Simulation summary

Compound & Space group & Case & Functional & Vacuum work function [eV] \\
\hline
CoNiCu₃ & R3m & (11-20) facet, 6.2 Å thick film & r2SCAN+rVV10 & 4.49 \\
Ag₈Al & I4/mmm & (001) facet, 8.1 Å thick film & DFT-PBEsol & 4.45 \\
PtTe & - & (101) film, around 14 angstroms thick, outermost tellurium swapped out for selenium & DFT (LDA) & 5.43 \\
Ti₂PdN & P6₃/mmc & (11-20) facet, 7.4 Å thick film & DFT-r2SCAN & 3.49 \\
Nb2In5 & P4/mbm & (100) surface, 10.0 Å film & DFT-PBEsol & 4.25 \\
Y₄SiGeS₂ & I-4m2 & (100) facet, 11.3 Å thick film & SG4 & 3.66 \\
TaWMo₂ & Imm2 & (010) facet, 6.7 Å thick film & r2SCAN+SOC & 4.76 \\
Sr₂MgZn & - & (110) film, thickness: approx. 8 Å & DFT-r2SCAN & 2.92 \\